Computed values

| Crystal | Symmetry | Case | Functional | WF [eV] |
|---|---|---|---|---|
| Sn3IrLa | - | (100) thin film, thickness t ≈ 10 Å (ordered-cell indices), Cd substitution at the outermost Sn sites | BLYP | 3.45 |
| Sc5CN4 | I4/m, no. 87 | (001) surface plane, t_film = 6.7 Å | r²SCAN | 4.13 |